{"formula": "ordered Ca0.5Sr0.5HfO3", "sg": "Pmm2, orthorhombic", "xc": "MACE-MPA-0 (machine-learned potential)", "shear modulus (Hill average) [GPa]": 57.51, "Young's modulus (Hill average) [GPa]": 151.5, "Poisson's ratio (Hill average)": 0.317, "longitudinal speed of sound in a polycrystal [km/s]": 5.620, "transverse speed of sound in a polycrystal [km/s]": 2.909, "elastic Debye temperature [K]": 400.5}
{"formula": "zinc-blende indium mononitride", "xc": "r2SCAN+D4", "shear modulus (Hill average) [GPa]": 55.11, "Young's modulus (Hill average) [GPa]": 146.3, "elastic constant C11 [GPa]": 179.5, "elastic constant C12 [GPa]": 122.5, "elastic constant C44 [GPa]": 85.53, "Poisson's ratio (Hill average)": 0.328}